First-principles data

Rb$_3$(B$_{12}$H$_{12}$)Cl in R$\bar{3}$m; r2SCAN shifted to the HSE06 gap; ordinary refractive index at 589 nm 1.77; real part of the refractive index for E ∥ c at 589 nm 1.76
BaAl$_2$SiS$_6$ in P1; DFT-r2SCAN; mean atoms-in-molecules (AIM) basin volume for Ba 28.5 Å3; mean atoms-in-molecules (AIM) basin volume for Al 5.2 Å3; mean atoms-in-molecules (AIM) basin volume for Si 5.6 Å3; mean atoms-in-molecules (AIM) basin volume for S 31.2 Å3